{"compound": "alpha-Al2O3", "space_group": "R-3c", "system": "Bi on Al's site, charge -1, spin 1/2, about C3 symmetry, nucleus: O with 3 Al at 1.80 to 1.91 Å, 2.6 Å from the atom with the most spin, mean of 3 alike", "method": "HSE06", "N_p↑ − N_p↓ in the atom's PAW sphere [electrons]": 0.032}